With HSE06, we obtain for an Al atom (bonded to 4 O at 1.74 to 1.79 Å; 4.3 Å into the amorphous Al2O3 from the interface) in a stack of overlayer of Al₂O₃ on (001)-oriented GaAs terminated by arsenic atoms (remark: one small model of the interface) a q_IAO(Al) in the ground state of 1.33 e. Calculations on an Al atom (bonded to 5 O at 1.83 to 1.91 Å; 4.2 Å into the amorphous Al2O3 from the interface at the Ga face (0001) of Al0.25Ga0.75N) in a stack of Al₀.₂₅Ga₀.₇₅N(0001)–Al₂O₃ interface structure with HSE06 (remark: one small model of the interface; the glass has partly ordered) yield a q_IAO(Al) in the ground state of 1.31 e. Calculations on an Al atom (bonded to 5 O at 1.82 to 1.95 Å; 2.9 Å into the amorphous Al2O3 from the interface) in a stack of a-Al₂O₃ on SnO(001) with HSE06 on HSE06+D3(BJ) geometries (remark: one small model of the interface) yield a q_IAO(Al) in the ground state of 1.35 e. Calculations on an Al atom (bonded to 5 O at 1.70 to 2.14 Å; 0.1 Å into the amorphous Al2O3 from the interface) in a stack of a-Al₂O₃-coated a-SiO₂ with HSE06 (remark: one small model of the interface) yield a q_IAO(Al) in the ground state of 1.35 e. With HSE06, we obtain for an Al atom (bonded to 3 O at 1.72 to 1.77 Å and 1 F at 1.84 Å; bonded to the added F; 0.4 Å into the amorphous InGaZn4O7 from the interface) at an O vacancy with added 2 F (charge 0; 0.9 Å into the amorphous Al2O3 from the interface) in a stack of a-Al₂O₃-coated a-InGaZn₄O₇ (remark: one small model of the interface) a q_IAO(Al) in the ground state of 1.27 e. With HSE06, we obtain for an Al atom (bonded to 6 O at 1.82 to 2.28 Å; 3.7 Å into the amorphous Al2O3 from the interface) in a stack of Al₂O₃/Si(001) stack (remark: one small model of the interface) a q_IAO(Al) in the ground state of 1.31 e. Calculations on an Al atom (bonded to 5 O at 1.75 to 2.07 Å; 2.2 Å from the defect's centre; 2.9 Å into the amorphous Al2O3 from the interface) at an O vacancy (charge +2; 5.2 Å into the amorphous Al2O3 from the interface) in a stack of amorphous Al2O3 on amorphous InGa3Zn2O8 with HSE06 (remark: one small model of the interface) yield a q_IAO(Al) in the ground state of 1.33 e. Calculations on an Al atom (bonded to 5 O at 1.78 to 1.98 Å; 6.2 Å into the amorphous Al2O3 from the interface) in a stack of overlayer of Al₂O₃ on (001)-oriented InAs terminated by indium atoms with HSE06 (remark: one small model of the interface) yield a q_IAO(Al) in the ground state of 1.31 e. With HSE06, we obtain for an Al atom (bonded to 4 O at 1.77 to 1.91 Å and 1 N at 1.99 Å; bonded to the added N; 5.1 Å into the amorphous Al2O3 from the interface) at an O vacancy with added N (charge -1; 5.3 Å into the amorphous Al2O3 from the interface) in a stack of amorphous Al2O3 on amorphous In3GaZn2O8 (remark: one small model of the interface) a q_IAO(Al) in the ground state of 1.30 e. With HSE06, we obtain for an Al atom (bonded to 4 N at 1.85 to 1.92 Å; 0.8 Å into the Al0.25Ga0.75N from the interface at the metal face (0001) of Al0.25Ga0.75N) in a stack of Si3N4 on the polar faces of Al0.25Ga0.75N (remark: one small model of the interface) a q_IAO(Al) in the ground state of 1.08 e. Calculations on an Al atom (bonded to 5 O at 1.79 to 2.15 Å; 2.0 Å into the amorphous Al2O3 from the interface at the Si face (0001) of 4H-SiC) in a stack of Al₂O₃/4H-SiC(0001) with HSE06 (remark: one small model of the interface) yield a q_IAO(Al) in the ground state of 1.34 e. With HSE06, we obtain for an Al atom (bonded to 4 O at 1.71 to 1.81 Å; 1.9 Å into the amorphous Al2O3 from the interface) in a stack of overlayer of Al₂O₃ on (001)-oriented GaSb terminated by gallium atoms (remark: one small model of the interface) a q_IAO(Al) in the ground state of 1.35 e. Calculations on an Al atom (bonded to 5 O at 1.78 to 1.95 Å; 5.3 Å into the amorphous Al2O3 from the interface) in a stack of In₀.₅Ga₀.₅As(110)–Al₂O₃ interface structure with HSE06 (remark: one small model of the interface; the alloy is an ordered stand-in) yield a q_IAO(Al) in the ground state of 1.35 e. With HSE06, we obtain for an Al atom (bonded to 5 O at 1.80 to 1.90 Å; 3.2 Å into the amorphous Al2O3 from the interface) in a stack of Al₂O₃/Ge(001) stack (remark: one small model of the interface) a q_IAO(Al) in the ground state of 1.33 e. Calculations on an Al atom (bonded to 5 O at 1.84 to 1.96 Å; 5.8 Å into the amorphous Al2O3 from the interface) in a stack of amorphous Al₂O₃ layer on a bixbyite-structured In₂O₃(001) substrate with HSE06 (remark: one small model of the interface) yield a q_IAO(Al) in the ground state of 1.33 e. Calculations on an Al atom (bonded to 5 O at 1.84 to 2.03 Å; 5.8 Å into the amorphous Al2O3 from the interface) in a stack of a-Al₂O₃-coated WSe₂ monolayer with HSE06 on HSE06+D3(BJ) geometries (remark: one small model of the interface) yield a q_IAO(Al) in the ground state of 1.32 e. With HSE06, we obtain for an Al atom (bonded to 5 O at 1.81 to 1.97 Å; 2.3 Å into the amorphous Al2O3 from the interface) in a stack of o-HfO₂(100) on a-Al₂O₃ (remark: one small model of the interface) a q_IAO(Al) in the ground state of 1.32 e. Calculations on an Al atom (bonded to 3 O at 1.76 to 1.78 Å and 1 N at 1.82 Å; bonded to the added N; 0.5 Å into the amorphous Al2O3 from the interface) at an O vacancy with added NH (charge 0; 1.2 Å into the amorphous InGaZnO4 from the interface) in a stack of a-Al₂O₃-coated a-InGaZnO₄ with HSE06 (remark: one small model of the interface) yield a q_IAO(Al) in the ground state of 1.27 e. Calculations on an Al atom (bonded to 4 O at 1.76 to 1.83 Å; 3.3 Å from the defect's centre; 3.8 Å into the amorphous Al2O3 from the interface) at interstitial H (charge +1; 1.5 Å into the amorphous Al2O3 from the interface) in a stack of o-Hf₀.₅Zr₀.₅O₂(100) on a-Al₂O₃ with HSE06 (remark: one small model of the interface; the alloy is an ordered stand-in) yield a q_IAO(Al) in the ground state of 1.31 e. With HSE06, we obtain for an Al atom (bonded to 5 O at 1.73 to 2.13 Å; 0.2 Å into the amorphous SiO2 from the SiO2/Al2O3 interface nearest the channel's lower face) in a stack of Al₂O₃/SiO₂ bilayer on (001) silicon (remark: one small model of the interface) a q_IAO(Al) in the ground state of 1.34 e. With HSE06, we obtain for an Al atom (bonded to 5 O at 1.82 to 1.92 Å; 4.6 Å into the amorphous Al2O3 from the interface) in a stack of a-Al₂O₃-coated a-Si₃N₄ (remark: one small model of the interface) a q_IAO(Al) in the ground state of 1.31 e. With HSE06, we obtain for an Al atom (bonded to 4 N at 1.90 to 1.91 Å; 1.0 Å into the Al0.5Ga0.5N from the interface at the N face (000-1) of GaN) in a stack of fully strained Al₀.₅Ga₀.₅N on (0001) GaN (remark: one small model of the interface; the alloy is an ordered stand-in) a q_IAO(Al) in the ground state of 1.08 e. With HSE06, we obtain for an Al atom (bonded to 3 O at 1.82 to 1.98 Å and 1 Al at 2.77 Å; 1.4 Å from the defect's centre; 2.9 Å into the amorphous Al2O3 from the interface) at an O vacancy (charge 0; 3.1 Å into the amorphous Al2O3 from the interface) in a stack of a-ZrO₂-coated a-Al₂O₃ (remark: one small model of the interface; includes a wider rearrangement of the stack) a q_IAO(Al) in the ground state of 0.82 e.